{"formula": "ThRu2Ge2", "sg": "I4/mmm", "xc": "r2SCAN", "r2SCAN square-wire resistivity ρ (w = 8 nm, T = 300 K) [μΩ cm]": 21.0}
{"formula": "Y4Ni2RuI2", "sg": "P-3m1", "xc": "r²SCAN+rVV10", "volumetric mass density [g cm⁻³]": 6.11, "energy relative to competing phases [meV per atom]": 68, "cohesive energy (E_coh) [eV per atom]": 4.79, "DOS at E_F [per eV per atom]": 0.77}
{"formula": "Cd2ZnGe3O9", "sg": "P-3", "xc": "an optimally tuned hybrid with spin-orbit coupling", "calculated band gap [eV]": 4.34}
{"formula": "LuCu4Ag", "sg": "F-43m", "xc": "anisotropic Eliashberg theory in PBEsol", "superconducting critical temperature T_c (anisotropic Migdal–Eliashberg) [K]": 0.0}
{"formula": "Rb2LiScCl6", "sg": "Fm-3m", "xc": "r2SCAN", "mean atomic volume [Å³/atom]": 25.7}
{"formula": "CsAgPdCl6", "sg": "F-43m", "xc": "r2SCAN", "heat of formation [eV per atom]": -0.97}
{"formula": "Sr3SnS4", "sg": "Pm-3m", "xc": "HSE06", "calculated direct band gap [eV]": 0.86}
{"formula": "Ir4Te7Se", "sg": "P3m1", "xc": "PBEsol with the coupling to phonons", "Sommerfeld constant γ [mJ/(mol K²)]": 30.31}